Calculated properties

(100)-oriented TiNi₅Cu₂ surface (I4/mmm), 9.0 Å thick layer | r²SCAN+rVV10 | density of states within about 0.2 eV of the Fermi level: 0.762 states/eV per atom